Task: estimate the HSE06 result for ordered GeS0.2Se0.2Te0.6 (space group #8) (-2% biaxial strain in the (001) plane) (remark: without LO-TO splitting).
Answer: maximum zone-center phonon frequency (no LO-TO splitting) 248 cm⁻¹

Q: What does r²SCAN-L give for Pt2Mo-type MoNi2?
A: The calculated band-gap energy is 0.00 eV.

Task: estimate the r²SCAN result for Ga4Al2N4SbP (space group Cm) (+1.5% biaxial strain in the (100) plane) (remark: without LO-TO splitting).
Answer: maximum zone-center phonon frequency (no LO-TO splitting) 631 cm⁻¹

Task: estimate the HSE06 result for CaY2Pt3 (space group #123).
Answer: calculated band-gap energy 0.00 eV